Crystal; Symmetry; Functional; Remark; Result
TiW2CrN2; P4mm; MACE-MPA-0 (machine-learned potential); -; "elastic tensor component C44 96.74 GPa; ν (Hill average) 0.330; aggregate compressional wave velocity VP 5.898 km/s; transverse wave speed cT in a polycrystalline solid 2.969 km/s; θD^el 442.8 K"
Ca6Cu2Au; P-31m; PET-MAD-S 1.6 (machine-learned potential); -; "elastic tensor component C44 15.22 GPa; maximum phonon frequency at Γ (simulation cell) 189.3 cm^-1; ν (Hill average) 0.337; aggregate compressional wave velocity VP 3.836 km/s; transverse wave speed cT in a polycrystalline solid 1.904 km/s; θD^el 198.3 K"
Na2CN2; C2/m; SevenNet-0 (machine-learned potential); doubtful; "elastic tensor component C44 10.09 GPa; ν (Hill average) 0.300; aggregate compressional wave velocity VP 5.747 km/s; transverse wave speed cT in a polycrystalline solid 3.074 km/s; θD^el 429.0 K"
Ta2V2CN3; P3m1; PET-OMat-S (machine-learned potential); -; "elastic tensor component C44 36.48 GPa; ν (Hill average) 0.405; aggregate compressional wave velocity VP 5.494 km/s; transverse wave speed cT in a polycrystalline solid 2.197 km/s; θD^el 320.7 K"
La8Ge3Se5; R-3m; PET-OMat-S (machine-learned potential); -; "elastic tensor component C44 47.01 GPa; ν (Hill average) 0.269; aggregate compressional wave velocity VP 4.150 km/s; transverse wave speed cT in a polycrystalline solid 2.334 km/s; θD^el 249.8 K"
Sr3Al2SnO9; P-3m1; MACE-MPA-0 (machine-learned potential); -; "elastic tensor component C44 73.58 GPa; ν (Hill average) 0.295; aggregate compressional wave velocity VP 6.895 km/s; transverse wave speed cT in a polycrystalline solid 3.720 km/s; θD^el 537.2 K"
V4N5; I4/m; PET-MAD-S 1.6 (machine-learned potential); -; "elastic tensor component C44 162.1 GPa; maximum phonon frequency at Γ (simulation cell) 680.5 cm^-1; ν (Hill average) 0.252; aggregate compressional wave velocity VP 9.300 km/s; transverse wave speed cT in a polycrystalline solid 5.358 km/s; θD^el 851.1 K"
LaRh2NiGa4; R-3m; PET-OMat-S (machine-learned potential); -; "elastic tensor component C44 47.19 GPa; ν (Hill average) 0.324; aggregate compressional wave velocity VP 4.457 km/s; transverse wave speed cT in a polycrystalline solid 2.273 km/s; θD^el 293.3 K"